Calculated properties

Ni₈Ga₂Si [C2/m, no. 12] by r²SCAN -> electrons per atom (filled shells, Ni 3d) 8.9, band centre from the Fermi level (filled shells, Ni 3d) -1.98 eV, electrons per atom (filled shells, Ga 4s) 1.2, band centre from the Fermi level (filled shells, Ga 4s) -7.77 eV, electrons per atom (filled shells, Ga 4p) 2.6, band centre from the Fermi level (filled shells, Ga 4p) -4.45 eV
Bi₃ScSe₆ [P2₁/m, no. 11] by r2SCAN+rVV10 -> electrons per atom (filled shells, Bi 6s) 1.9, band centre from the valence band top (filled shells, Bi 6s) -10.65 eV, electrons per atom (filled shells, Bi 6p) 2.3, electrons per atom (filled shells, Sc 3d) 1.6, electrons per atom (filled shells, Se 4p) 4.6, band centre from the valence band top (filled shells, Se 4p) -2.64 eV
Y₈C₃NSe₄ [R3̄m, no. 166] by r²SCAN -> electrons per atom (filled shells, Se 4p) 4.7, band centre from the Fermi level (filled shells, Se 4p) -4.17 eV
Sc₂MgPt₄Zn [R3̄m, no. 166] by r²SCAN -> electrons per atom (filled shells, Sc 3d) 1.9, band centre from the Fermi level (filled shells, Sc 3d) -3.20 eV, electrons per atom (filled shells, Pt 5d) 9.2, band centre from the Fermi level (filled shells, Pt 5d) -3.56 eV, electrons per atom (filled shells, Zn 3d) 10, band centre from the Fermi level (filled shells, Zn 3d) -7.40 eV
BiSn₃Se₆ [P2₁/m, no. 11] by r2SCAN+rVV10 -> electrons per atom (filled shells, Se 4p) 4.5, band centre from the Fermi level (filled shells, Se 4p) -3.01 eV
PtSe₂Br₂ [C2/m, no. 12] by r2SCAN+rVV10 -> electrons per atom (filled shells, Pt 5d) 8.4, band centre from the valence band top (filled shells, Pt 5d) -4.07 eV, electrons per atom (filled shells, Se 4p) 4.0, band centre from the valence band top (filled shells, Se 4p) -3.87 eV, electrons per atom (filled shells, Br 4p) 5.3, band centre from the valence band top (filled shells, Br 4p) -2.20 eV
InAl₃(BO₃)₄ [R32, no. 155] by r²SCAN -> electrons per atom (filled shells, B 2p) 1.0, band centre from the valence band top (filled shells, B 2p) -4.74 eV, electrons per atom (filled shells, O 2p) 5.0, band centre from the valence band top (filled shells, O 2p) -2.98 eV
NaGdCoWO₆ [P2₁, no. 4] by r2SCAN+U -> electrons per atom (filled shells, W 5d) 3.0, band centre from the valence band top (filled shells, W 5d) -4.95 eV, electrons per atom (filled shells, O 2p) 5.0, band centre from the valence band top (filled shells, O 2p) -3.03 eV